| Compound | Symmetry | System | Theory | Remark | Result |
|---|---|---|---|---|---|
| (001)-oriented polar orthorhombic Hf0.5Zr0.5O2 (space group Pca2_1) between short-circuited tantalum-terminated TaN(111) electrodes | - | 8 cation planes thick, ordered alloy, rock-salt TaN strained to fit the film, abrupt single-domain model, polarization counted from cubic fluorite, with 1/2 O added for each outermost cation at its top interface, polarized toward the top interface, planes counted from the interface that the polarization points away from | r2SCAN+rVV10 | not checked against measurements; an electrode reconstructed | DOS at the Fermi level in cation layer 7 0.0077 per eV per cation; DOS at the Fermi level in cation layer 8 0.11 per eV per cation |
| initially clean α-Al2O3(1-102) surface with 1.6 O atoms per nm² each replaced by 2 F | - | 1.22 nm² supercell | r2SCAN+rVV10 | a rebuilt layer, which a real surface needn't reach | mean Bader charge of added F bonded to 2 Al -0.90 e; average F–Al bond length of added F bonded to 2 Al 1.847 angstrom |
| 4H-silicon carbide | - | substitutional vanadium impurity at the Si site complexed with a substitutional B impurity at the C site, 4H polytype, charge -1, spin 1/2, on the quasi-cubic site of C and the quasi-cubic site of Si, about Cs symmetry, nucleus: Si with 4 C at 1.86 to 1.90 Å, 3.0 Å from the atom with the most spin, mean of 2 alike | HSE06 | a mean over unlike nuclei or directions; sensitive to the k-mesh | net spin within the atom's Voronoi cell 0.007 electrons; net s-electron spin within the atom's projector augmented-wave sphere 0.003 electrons; N_p↑ − N_p↓ in the atom's PAW sphere 0.003 electrons |
| initially clean bixbyite Y2O3(111) after adsorption of 1.5 HBr/nm² | - | 1.94 nm² supercell | r2SCAN+rVV10 | - | number of cleaved back bonds in the supercell 0 |
| tantalum nitride | No. 187 | cleavage along a (10-10) plane doped with Re at Ta sites, WC-type lattice, Re density 2.95 nm⁻² or 1 in 4 primitive plane cells, charge-neutral cell, cut between atomic layers 1.70 Å apart, exposing N on one side and Ta on the other | r²SCAN | not checked against measurements; r2SCAN probably overstates the clean faces' magnetism; the clean faces are a reconstruction, which may need heat to form | segregation energy per Re atom from the bulk to the relaxed fracture surface (negative for an embrittler) -1.04 eV; relaxed (W_sep − W_sep,pure)/W_sep,pure -11.8 %; ideal work of separation to form two relaxed surfaces 3.68 J m⁻² |
| vanadium on W's site in free-standing monolayer WSi2N4 | - | - | rev-vdW-DF2 | - | stable charge state at midgap Fermi level -1 e |
| 2H-aluminum nitride | - | point defect Hg_Al, charge +1, spin 1, about Cs symmetry, nucleus: Al with 4 N at 1.88 to 1.90 Å, 1.9 Å from the atom with the most spin, mean of 2 alike | HSE06 | the isotropic part lacks core polarization | smallest-magnitude principal value of the ²⁷Al hyperfine tensor -9.23 MHz; principal ²⁷Al hyperfine coupling of second-largest magnitude -10.3 MHz; aluminum-27 A-tensor principal value with the largest magnitude -10.3 MHz |
| GaN(10-10) with each surface Ga terminated by one F and each surface N by one H | - | etch step *GaF + *NH + HF(g) → *GaF-F + *NH-H (HF splitting its H-F bond over GaF and NH), cell area 0.99 nm² | HSE06-D3(BJ)//r2SCAN+rVV10 | not checked against measurements | reaction barrier measured from the adsorbed initial state 1.87 eV; TS energy relative to isolated reactants 1.33 eV; E_a,rev 0.39 eV |
| dimolybdenum carbide | No. 60 | point defect In_Mo | optB86b-vdW on r2SCAN geometries | not checked against measurements | In impurity formation energy, referenced to bulk In and bulk Mo 2.80 eV |
| reaction Ni(CH2CHCH2)2* + H* → Ni(CH2CHCH2)* + CH3CHCH2* on Ni/Si-terminated NiSi(010) (axes b < a < c) | - | - | RPBE//rev-vdW-DF2 | this method puts whole depositions too far uphill | reaction energy at infinite separation of the adsorbed species -1.57 eV |
| hydrogen-free a-SiOC containing 9 at.% carbon (Si42C10O64 cell) | - | reaction Si-C + H2S → Si-SH + H-C of one molecule with one Si-C bond, one site selected for low TS energy, d(Si–C) = 1.94 Å, attacked Si with 3 O and 1 C neighbors, leaving C with 4 Si, ∠Si–C–Si = 106°, 110°, 114° from the attacked bond | r2SCAN+rVV10 | barely checked against measurements; the glass is a bond-switching model; probably about 0.2 eV too low, to judge by coupled cluster on molecules | TS energy (relative to the isolated molecule and bare glass) 1.70 eV; E_a (from the molecule's lowest state next to the bond) 2.21 eV |
| Zn at the Σ9 symmetric tilt boundary with GB plane (114) and tilt axis [1-10] in bcc W | - | W substitutional site, 2.0 Å off the boundary plane, 1 solute/0.85 nm² | r²SCAN | this method missed its lab check | energy change on moving the solute from a substitutional site in bulk W to the segregation site -0.41 eV |